crystal, symmetry, system, method, result
ZnAg3Zr4Bi4, I4mm, -, PBEsol, density of states within about 0.4 eV of the Fermi energy 0.762 states/eV per atom
TaNb2N3, P31m, at the lattice parameters of TaW2N3, PBEsol, density of states within about 0.4 eV of the Fermi energy 0.350 states/eV per atom
SnW4S3Se7, P3m1, -, LDA, density of states within about 0.4 eV of the Fermi energy 0.468 states/eV per atom
Pb2GeSn, R-3m, -, HSE06, density of states within about 0.4 eV of the Fermi energy 0.156 states/eV per atom
Pt2NiPdSi2, P-4m2, -, WC, density of states within about 0.4 eV of the Fermi energy 0.196 states/eV per atom
MgTaPt2, P4/mmm, -, r2SCAN+SOC, density of states within about 0.4 eV of the Fermi energy 0.394 states/eV per atom
SnGe7C4, P3m1, +1% [11-20] uniaxial strain, LAK, density of states within about 0.4 eV of the Fermi energy 0.126 states/eV per atom
Zr4Fe4AlGa, C2/m, -, r²SCAN, density of states within about 0.4 eV of the Fermi energy 0.739 states/eV per atom; highest Γ-point phonon frequency of the simulation cell 339.7 cm^-1; Zr2Fe2Al–Zr2Fe2Ga mixing energy (Immm endmembers as reference) -0.561 meV/atom
Ta4CrRu3N4, I4mm, -, PBEsol, density of states within about 0.4 eV of the Fermi energy 0.732 states/eV per atom; polycrystalline shear modulus in the Voigt-Reuss-Hill approximation 163.8 GPa; Hill Young's modulus EH 420.3 GPa; highest Γ-point phonon frequency of the simulation cell 650.4 cm^-1; TaCrN–TaRuN mixing energy (P4/nmm endmembers as reference) 20.79 meV/atom; Voigt-Reuss-Hill Poisson ratio ν_VRH 0.283
Ni5AuSn6, R-3, -1.5% (0001) biaxial strain, r2SCAN+SOC, density of states within about 0.4 eV of the Fermi energy 0.454 states/eV per atom
MgZn3Zr4Rh4, I4mm, -2.4% uniaxial strain along [001], MS0, density of states within about 0.4 eV of the Fermi energy 0.626 states/eV per atom
Y3ScAs3S, Amm2, -, PBEsol, density of states within about 0.4 eV of the Fermi energy 0.239 states/eV per atom; polycrystalline shear modulus in the Voigt-Reuss-Hill approximation 58.62 GPa; Hill Young's modulus EH 143.8 GPa; highest Γ-point phonon frequency of the simulation cell 278.4 cm^-1; Sc4As3S–Y4As3S mixing energy (Cmmm endmembers as reference) 23.15 meV/atom; Voigt-Reuss-Hill Poisson ratio ν_VRH 0.227
PdNi, R-3m, -, LDA, density of states within about 0.4 eV of the Fermi energy 1.610 states/eV per atom; spin polarization ratio near the Fermi energy -54.28 %; max. atomic spin moment ms 0.794 Bohr magnetons
HfZr2In9, Fmmm, -, r2SCAN+SOC, density of states within about 0.4 eV of the Fermi energy 0.351 states/eV per atom; ZrIn3–HfIn3 mixing energy (I4/mmm endmembers as reference) -0.051 meV/atom
Ba2Ga3Si, P6/mmm, -, MS-B86bl, density of states within about 0.4 eV of the Fermi energy 0.462 states/eV per atom; BaSi2–BaGa2 mixing energy (P-3m1 endmembers as reference) -30.19 meV/atom
V3Ta2TiC6, P4mm, -, HSE06, density of states within about 0.4 eV of the Fermi energy 0.344 states/eV per atom
Zr3Ta6BC2, C2/m, -, AM05, density of states within about 0.4 eV of the Fermi energy 0.586 states/eV per atom
Au6Sb3Te2Se, Cm, -, LDA, density of states within about 0.4 eV of the Fermi energy 0.421 states/eV per atom
YMgPt2Sb2, P-4m2, -, TPSS, density of states within about 0.4 eV of the Fermi energy 0.328 states/eV per atom
Hf4Nb4ZnIn, Cmmm, -, rev-vdW-DF2, density of states within about 0.4 eV of the Fermi energy 0.913 states/eV per atom
TaNbGeSi3, P4mm, -, PBEsol, density of states within about 0.4 eV of the Fermi energy 0.301 states/eV per atom; highest Γ-point phonon frequency of the simulation cell 347.5 cm^-1
TaMoRu2Au2, Amm2, -, HISS, density of states within about 0.4 eV of the Fermi energy 0.385 states/eV per atom
TaNb2Co6Ga3, Immm, -, PBEsol, density of states within about 0.4 eV of the Fermi energy 0.511 states/eV per atom; spin polarization ratio near the Fermi energy 6.43 %; polycrystalline shear modulus in the Voigt-Reuss-Hill approximation 91.93 GPa; Hill Young's modulus EH 242.0 GPa; highest Γ-point phonon frequency of the simulation cell 253.9 cm^-1; max. atomic spin moment ms 1.015 Bohr magnetons
Pt2Pd, Fmmm, -, r²SCAN, density of states within about 0.4 eV of the Fermi energy 1.501 states/eV per atom